DFT results

Compound & Space group & System & Theory & Remark & Energy of substitution [eV] \\
\hline
In$_2$Ga$_2$AlSb$_5$ & C2, #5 & cadmium at the gallium position (Cd$_\text{Ga}$) (site 2 of 2), 1/6 substitution & PET-OMat-S (machine-learned potential) & - & 0.4 \\
Hf4TiC5 & C2/m & Mn substituting for Hf (site 2 of 2), 1 in 12 & DFT (r2SCAN) & doubtful & 3.5 \\
GaAlSb$_2$ & R3m, #160 & cadmium at the gallium position (Cd$_\text{Ga}$), 1/7 substitution & DFT (PBE) & - & 0.7 \\
TaNb$_2$Co$_3$ & P4/mmm, #123 & vanadium at the niobium position, 1/8 substitution & DFT (PBEsol) & - & 0.0 \\
IrPtO$_4$ & Cmmm, #65 & chlorine at the oxygen position (Cl$_\text{O}$) (next to 1 Ir and 2 Pt), 1/16 substitution & DFT (LDA) & doubtful: it includes the strain energy of another functional's geometry & 3.4 \\
InGa2P3 & I-4m2 & Si substituting for Ga, 1 in 10 & MACE-MPA-0 (machine-learned potential) & - & 0.9 \\
LuTaO4 & P2/c & Sc substituting for Lu, 1 in 4 & DFT (PBE) & - & 0.7 \\
zinc-blende GaSb & F$\bar{4}$3m, #216 & tin at the gallium position (Sn$_\text{Ga}$), 1/16 substitution & PET-OMat-S (machine-learned potential) & - & 0.6 \\
Mg$_2$AgZn & Fm$\bar{3}$m, #225 & copper at the silver position (Cu$_\text{Ag}$), 1/8 substitution & DFT (PBEsol) & doubtful: it includes the strain energy of another functional's geometry & 0.4 \\
MnS & R$\bar{3}$m, #166 & antimony at the manganese position (Sb$_\text{Mn}$), 1/14 substitution & DFT (PBE) & - & 2.2 \\
Sn5C3 & P-43m & Bi substituting for Sn (4-fold site), 1 in 20 & optB86b-vdW & doubtful: it includes the strain energy of another functional's geometry & 0.2 \\
InGaAl4N6 & Cm & C incorporated on the N sublattice (site 1 of 6), 1 in 24 & DFT (LDA) & doubtful: it includes the strain energy of another functional's geometry & 5.7 \\
HfSiC$_2$ & P3m1, #156 & aluminum at the silicon position (Al$_\text{Si}$) (site 1 of 2), 1/8 substitution & r2SCAN+rVV10+SOC & doubtful: it includes the strain energy of another functional's geometry & 1.0 \\
ZrTiN2I2 & Pmm2 & Se substituting for I (3-fold site), 1 in 8 & MACE-MPA-0+D3(BJ) (machine-learned potential) & - & 1.0 \\
Nb$_2$CP & P6$_3$/mmc, #194 & scandium at the niobium position (Sc$_\text{Nb}$), 1/16 substitution & DFT (PBEsol) & - & -0.7 \\
Sc3InN4 & Fmmm & O substituting for N (site 2 of 3), 1 in 16 & DFT (PBE) & - & -2.7 \\
Al3NP2 & C222 & C substituting for N, 1 in 4 & DFT (r2SCAN) & doubtful: it includes the strain energy of another functional's geometry & 2.9 \\
InAlN2 & P3m1 & Cd substituting for Al (site 2 of 2), 1 in 8 & SevenNet-l3i5 (machine-learned potential) & - & 4.2 \\
metacinnabar (HgS) & - & bromine at the sulfur position (Br$_\text{S}$), 1/16 substitution & PET-MAD-S 1.6 (machine-learned potential) & - & -0.7 \\
InGaN2 & P3m1 & C substituting for N (next to 1 Ga and 3 In), under +0.75% of biaxial strain in the (0001) plane (on the ordered crystal's own axes), 1 in 18 & DFT (LDA) & - & 3.9 \\
Ta$_2$NbWAl$_{12}$ & Pmmm, #47 & germanium at the aluminum position (Ge$_\text{Al}$) (site 1 of 6), 1/24 substitution & DFT (LDA) & doubtful: it includes the strain energy of another functional's geometry & 0.7 \\
Cu$_4$SnP$_{10}$ & R3m, #160 & oxygen at the phosphorus position (O$_\text{P}$) (site 1 of 4), 1/20 substitution & DFT (r2SCAN) & - & -0.1 \\
alpha-AgGaO$_2$ & - & sulfur at the oxygen position (S$_\text{O}$), 1/14 substitution & DFT (LDA) & doubtful: it includes the strain energy of another functional's geometry & 2.9 \\
rhombohedral SbI$_3$ & - & lead at the antimony position (Pb$_\text{Sb}$), -0.5% biaxial strain in the (0001) plane, 1/8 doping & PBEsol+D3 & doubtful: it includes the strain energy of another functional's geometry & 0.0 \\